According to HSE, CoIr7 (space group Fm-3m) has a net magnetic moment μ of 0.35 μB/atom. At the PBEsol+SOC level, CoV (space group Pm-3m) shows a net magnetic moment μ of 0.93 μB/atom. At the r²SCAN level, rhombohedral CrCaF6 (space group R-3m) shows a net magnetic moment μ of 0.25 μB/atom. At the DFT-LDA level, cubic Pt2NiRu (space group Fm-3m) shows a net magnetic moment μ of 0.39 μB/atom. At the LDA (VWN) level, cubic CdMn3N (space group Pm-3m) (at the lattice parameters of Mn3ZnN) shows a net magnetic moment μ of 1.35 μB/atom. According to r²SCAN, tetragonal BiCr2AgBr8 (space group I422) (remark: not the ground state) has a net magnetic moment μ of 0.67 μB/atom. At the SOGGA level, trigonal Ce2O2Te (space group P-3m1) shows a net magnetic moment μ of 0.40 μB/atom. At the HISS level, FeIn3 (space group P42/mnm) (on the lattice of RuIn3) shows a net magnetic moment μ of 0.67 μB/atom. At the r²SCAN level, LaCrO3 (space group R-3c) (remark: not the ground state) shows a net magnetic moment μ of 0.60 μB/atom. At the DFT-LDA level, orthorhombic Ni2PtFe (space group F222) shows a net magnetic moment μ of 1.09 μB/atom. At the r2SCAN+rVV10 level, TaIrCoNi (space group I-4m2) shows a net magnetic moment μ of 0.42 μB/atom. According to WC, tetragonal Ga2NiSe4 (space group I-4) has a net magnetic moment μ of 0.21 μB/atom. At the DFT-LDA level, rhombohedral RuLaBa2O6 (space group R-3) (+1.5% (0001) biaxial strain) (remark: not the ground state) shows a net magnetic moment μ of 0.29 μB/atom. According to DFT-LDA, tetragonal Pt2PdFe (space group P4/mmm) (uniaxial ε_[110] = +1.5%, ε⊥ = 0) has a net magnetic moment μ of 1.05 μB/atom. According to HSE06+D3(BJ), orthorhombic CuSiO3 (space group Pmma) (-0.5% (001) biaxial strain) (remark: not the ground state) has a net magnetic moment μ of 0.20 μB/atom. According to optB88-vdW, orthorhombic Pb4Fe2RuIrSr2 (space group C222) has a net magnetic moment μ of 0.48 μB/atom. According to r2SCAN+rVV10, Mn2InGe (space group I4mm) has a net magnetic moment μ of 1.71 μB/atom. According to DFT-LDA, CdI2-type VI2 (under uniaxial strain of -3% in the [1-100] direction) has a net magnetic moment μ of 1.00 μB/atom. At the r²SCAN level, MgVO3 (space group Cmcm) (-1% uniaxial strain along [001]) shows a net magnetic moment μ of 0.20 μB/atom. According to r²SCAN, Nb2Mn3Si (space group R-3m) has a net magnetic moment μ of 0.70 μB/atom. At the r²SCAN level, hexagonal Sn2GaFe3 (space group P6/mmm) shows a net magnetic moment μ of 0.00 μB/atom. At the r²SCAN level, tetragonal Ag3Co4Ti (space group I4/mmm) (remark: doubtful) shows a net magnetic moment μ of 0.72 μB/atom. At the LC-ωPBE level, rhombohedral MoLi2NaF6 (space group R-3) (under uniaxial strain of -3% in the [0001] direction) shows a net magnetic moment μ of 0.30 μB/atom. At the r2SCAN+D3(BJ) level, trigonal ReWSe3Te (space group P3m1) shows a net magnetic moment μ of 0.11 μB/atom.